Computed values

At the r2SCAN+rVV10 level, a C atom (in a molecule with no bond to the surface; bonded to 2 C and 2 Co) of intact adsorbed dicobalt hexacarbonyl tert-butylacetylene on hydroxylated α-Al2O3(0001) surface with 15.3 bridging OH groups per nm² (surface coverage 0.73 nm⁻²) shows a minimum bond distance r_min(C–C) of 1.34 angstrom, a longest C–C bond of 1.50 angstrom, a bond distance R(C–Co) of 1.98 angstrom and a perpendicular height above the outermost heavy atom of the adsorbate-free substrate of 3.8 angstrom.

At the r2SCAN+rVV10 level, a C atom (bonded to 3 C and Y; one of 3 alike) of intact adsorbed Y(EtCp)3 on OH-terminated α-cristobalite SiO2(101) bearing 4.9 single Si–OH groups per square nanometer (surface coverage 0.61 nm⁻²) shows a minimum bond distance r_min(C–C) of 1.41 angstrom, a longest C–C bond of 1.50 angstrom, a bond distance R(C–Y) of 2.88 angstrom and a perpendicular height above the outermost heavy atom of the adsorbate-free substrate of 2.9 angstrom.